formula	space group	functional	remark	formation enthalpy [eV atom⁻¹]
Mn2Pd4InAs	R-3m	r2SCAN	-	-0.47
BaMn2Sn2	I4/mmm	HSE06	doubtful: it includes the strain energy of another functional's geometry	-0.37
V3Mo4	R-3	PET-OMAD-S (machine-learned potential)	-	-0.12
PtAu4Mg4	I4/mmm	r2SCAN	-	-0.55